Calculated properties

Task: estimate the r2SCAN+rVV10 result for Pm-3m Ca3SnO(100) on Pnma NdBO3(101).
Answer: work per unit area to separate the interface into two free surfaces 1.11 J/m2, minimum interfacial distance 2.22 Å and interfacial dipole 0.70 eV

Task: estimate the r2SCAN+rVV10 result for a film of P21/c Ca3WO6 (10-1) on Pnma Sb2Se3 (100).
Answer: work per unit area to separate the interface into two free surfaces 0.52 J/m2, minimum interfacial distance 2.04 Å and interfacial dipole -0.56 eV

Task: estimate the r2SCAN+rVV10 with HSE06 band edges result for P-3m1 SrZn2P2(0001) on P-3m1 CaMg2Sb2(0001).
Answer: valence band offset (SrZn2P2 relative to CaMg2Sb2) -0.44 eV and conduction band offset (SrZn2P2 relative to CaMg2Sb2) -0.17 eV

Q: What does r2SCAN give for the a-ZrO2–Ni3Ru interface (remark: a learned potential made the glass; this method failed a lab check: effective work function on HfO₂)?
A: The gate electrode EWF is 4.426 eV.

Q: What does r2SCAN+rVV10 give for Ag(111) on Ca-ended CaSnO3(010) (orthorhombic perovskite structure)?
A: The vertical distance across the interface is 2.61 Å.

Q: What does r2SCAN+rVV10 give for a film of Im-3m Mo (100) on C2/m Al2O3 (100)?
A: The minimum interfacial distance is 2.30 Å and the interfacial dipole is 0.83 eV.

Task: estimate the r2SCAN+rVV10 result for Cr(110) on MgAl2O4(001) (spinel structure) (remark: this method failed a lab check: a work of adhesion's change between two substrates).
Answer: reversible work per unit area to separate the interface into two free surfaces 1.16 J/m2, work of adhesion Wad (at most 2γ_metal) 1.16 J/m2 and contact angle (CA) 129 degrees

Q: What does r2SCAN give for crystalline Ta3Zr on amorphous ZrO2 (remark: a learned potential made the glass; this method failed its lab check)?
A: The gate electrode EWF is 3.782 eV.